Computed values

According to r2SCAN meta-GGA, MnMoV<sub>2</sub> (1 1 0) (F-43m) (8.3 Å film) has a surface energy γ of 3.07 J m-2.
According to DFT (PBEsol), Ag<sub>2</sub>GeTe<sub>3</sub> (1 1 0) (Cmc2<sub>1</sub>) (6.6 Å film) has a surface energy γ of 0.23 J m-2.
According to HISS, the (110) surface of YScAuAg (F-43m) (4.9 Å film) (remark: doubtful: it includes the strain energy of another functional's geometry) has a surface energy γ of 1.07 J m-2.
At the DFT (PBEsol) level, Zn<sub>2</sub>Mg<sub>2</sub>Se<sub>3</sub>Te (0 1 0) (Cm) (10.4 Å film) shows a surface energy γ of 0.41 J m-2.
At the r2SCAN meta-GGA level, AgF<sub>2</sub>H (11-20) (R-3m) (9.2 Å film) shows a surface energy γ of 0.25 J m-2.
According to DFT (PBEsol), BiSnCu<sub>2</sub> (10-10) (P-3m1) (3.7 Å film) has a surface energy γ of 0.59 J m-2.
According to r2SCAN meta-GGA, In<sub>2</sub>Y<sub>3</sub>La (1 1 0) (Pmc2<sub>1</sub>) (9.3 Å film) (remark: doubtful: it includes the strain energy of another functional's geometry) has a surface energy γ of 1.05 J m-2.
At the PET-OMat-S (machine-learned potential) level, tetragonal IrV (1 0 1) (4.4 Å film) shows a surface energy γ of 2.19 J m-2.
At the DFT (PBEsol) level, the (010) surface of Ag4CuIn (Amm2) (8.8 Å film) shows a surface energy γ of 0.98 J m-2.
According to DFT (PBEsol), In<sub>8</sub>Zn (1 1 0) (I4/mmm) (14.0 Å film) has a surface energy γ of 0.42 J m-2.
At the DFT (PBEsol) level, AuV<sub>8</sub> (1 0 0) (I4/mmm) (17.7 Å film) (remark: doubtful: a missing or small moment may come from starting with too little spin, or none) shows a surface energy γ of 3.08 J m-2.
At the r²SCAN+D3(BJ)-ATM+SOC level, AlIn<sub>2</sub> (0 0 1) (C2/c) (13.3 Å film) shows a surface energy γ of 0.64 J m-2.
At the HSE06 hybrid DFT level, the (100) surface of Tl2MnSnTe4 (I-42m) (8.4 Å film) (remark: not the ground state) shows a surface energy γ of 0.12 J m-2.
According to DFT (PBEsol), Sc<sub>6</sub>As<sub>2</sub>S (0 1 0) (C2/m) (5.6 Å film) has a surface energy γ of 1.51 J m-2.
At the PET-MAD-S 1.6 (machine-learned potential) level, PdRhTi<sub>4</sub> (1 1 0) (P4/mmm) (8.6 Å film) shows a surface energy γ of 2.17 J m-2.
At the r2SCAN meta-GGA level, ZnRhFeTa (1 1 0) (F-43m) (8.5 Å film) shows a surface energy γ of 2.18 J m-2.